Calculated properties

- Al3Ge3ILi4O12 in P-43n: HSE06 computed direct band gap 4.65 eV, computed band gap with SOC 4.36 eV, computed lowest direct energy gap with spin–orbit effects 4.36 eV
- GdIrSi3 in I4mm: r²SCAN (remark: metallic, and in good metals electrons carry most of the heat) ratio of bulk modulus to shear modulus 2.02, speed of sound (longitudinal) 5.21 km/s, shear wave velocity 2.85 km/s, average sound velocity 3.17 km/s, Debye characteristic temperature 366 K, minimum lattice contribution to the thermal conductivity 0.91 W/mK